First-principles data

Within r2SCAN, a (10-10) slab of Tl3AsO4 (space group P63) is found to have a CBM depth below vacuum (semi-local functional) of 2.65 eV and an E_vac − E_VBM (semilocal DFT) of 5.53 eV.

Within r2SCAN+rVV10, PbCu2S2 (space group Pnma) is found to have a calculated bandgap energy of 0.59 eV.

Within the study of a defect (r2SCAN, against HSE06's band edges), substitutional silver on the copper site in wurtzite-stannite Cu2HgSiS4 is found to have a formation energy of the defect with the Fermi level at mid-gap, under growth conditions that favour it of 0.18 eV.

SrLa2Ta2N6 (space group I4/mmm) was studied in HSEsol, where its calculated bandgap energy equals 0.77 eV.

A (011) slab of Ni3RuSi4 (space group Pm) (no spin) was studied in r2SCAN, where its surface energy σ equals 1.79 J/m².

Within r2SCAN, a (121) slab of CdZnGe2P4 (space group I-4) is found to have a surface energy σ of 0.82 J/m².

Within r2SCAN, Pd6Au3Te (space group P21/m) is found to have a formation energy from the elements of -0.17 eV atom⁻¹.

Ba7ScTa16O48 (space group P-31m) was studied in r2SCANh, where its calculated bandgap energy equals 1.15 eV.